Relaxed structures from a DFT study of a free-standing 1.18 nm diameter [2-1-10] nanowire of NbSi2 (P6222); 36 atoms per repeat

They can include metastable forms, forms that only their symmetry keeps from distorting, and reference structures, such as a clean host or a free molecule. Many lattices were held, and may come from another functional.

A wire (12 Nb and 24 Si atoms), relaxed in PBEsol:
36
Lattice="4.8062 0 0 0 22.9 0 0 -11.45 19.832" pbc="T F F"
Si 2.538 1.744 5.451
Si 2.418 9.453 5.587
Si 4.743 5.8 5.722
Si 4.737 3.115 5.791
Nb 2.277 4.406 5.776
Si 2.498 7.033 5.755
Nb 0.036 8.44 5.903
Si 1.15 1.345 7.495
Nb 3.717 10.282 7.792
Si 3.638 4.961 7.887
Si 1.378 9.138 7.891
Nb 3.561 2.274 7.978
Si 1.123 3.762 7.953
Nb 1.205 6.381 7.973
Si 3.556 7.744 7.973
Nb 1.223 10.405 10.026
Nb 1.185 2.263 10.113
Si 3.652 3.744 10.121
Si 1.156 4.972 10.14
Nb 3.639 6.391 10.127
Si 1.305 7.809 10.106
Si 3.602 9.205 10.093
Si 3.623 1.256 10.374
Si 2.4 9.767 12.215
Si 4.675 2.893 12.322
Nb 2.337 4.301 12.328
Si 4.792 5.65 12.287
Si 2.448 7.208 12.292
Nb 0.055 8.443 12.28
Si 2.233 1.555 12.411
Nb 3.158 2.715 14.424
Nb 1.299 6.325 14.353
Si 3.723 5.181 14.502
Si 3.741 7.557 14.498
Si 1.718 9.02 14.482
Si 0.778 3.562 14.556

A wire (12 Nb and 24 Si atoms), relaxed in r2SCAN:
36
Lattice="4.8062 0 0 0 22.9 0 0 -11.45 19.832" pbc="T F F"
Si 2.598 1.729 5.402
Si 2.414 9.447 5.556
Si 4.705 5.788 5.729
Si 4.696 3.101 5.766
Nb 2.236 4.402 5.769
Si 2.506 7.035 5.761
Nb 0.03 8.435 5.894
Si 1.178 1.362 7.419
Nb 3.694 10.309 7.804
Si 3.624 4.942 7.885
Si 1.374 9.151 7.878
Nb 3.578 2.247 7.978
Si 1.097 3.753 7.953
Nb 1.191 6.382 7.982
Si 3.536 7.763 7.972
Nb 1.245 10.436 10.006
Nb 1.186 2.241 10.115
Si 3.651 3.723 10.127
Si 1.142 4.956 10.141
Nb 3.631 6.39 10.127
Si 1.316 7.834 10.12
Si 3.609 9.214 10.108
Si 3.625 1.232 10.381
Si 2.399 9.797 12.213
Si 4.665 2.882 12.332
Nb 2.327 4.287 12.33
Si 4.784 5.63 12.287
Si 2.456 7.236 12.304
Nb 0.062 8.452 12.318
Si 2.252 1.526 12.412
Nb 3.135 2.699 14.444
Nb 1.291 6.336 14.352
Si 3.725 5.171 14.498
Si 3.731 7.528 14.531
Si 1.876 9.134 14.499
Si 0.748 3.548 14.584

A wire (12 Nb and 24 Si atoms, net moment 0.8 μB), relaxed in r2SCAN:
36
Lattice="4.8062 0 0 0 22.9 0 0 -11.45 19.832" pbc="T F F"
Si 2.602 1.731 5.388
Si 2.421 9.446 5.577
Si 4.704 5.789 5.731
Si 4.691 3.102 5.762
Nb 2.233 4.403 5.777
Si 2.5 7.029 5.754
Nb 0.03 8.431 5.885
Si 1.184 1.368 7.412
Nb 3.697 10.317 7.822
Si 3.627 4.943 7.889
Si 1.373 9.137 7.874
Nb 3.579 2.247 7.98
Si 1.096 3.751 7.959
Nb 1.196 6.378 7.984
Si 3.539 7.762 7.965
Nb 1.23 10.444 9.992
Nb 1.187 2.241 10.121
Si 3.649 3.724 10.13
Si 1.138 4.959 10.147
Nb 3.625 6.393 10.129
Si 1.306 7.836 10.122
Si 3.597 9.197 10.106
Si 3.628 1.228 10.38
Si 2.403 9.81 12.199
Si 4.664 2.887 12.329
Nb 2.329 4.293 12.332
Si 4.783 5.637 12.289
Si 2.449 7.242 12.306
Nb 0.055 8.463 12.322
Si 2.254 1.531 12.414
Nb 3.141 2.698 14.447
Nb 1.297 6.333 14.357
Si 3.732 5.167 14.5
Si 3.741 7.526 14.539
Si 1.883 9.115 14.479
Si 0.755 3.54 14.578
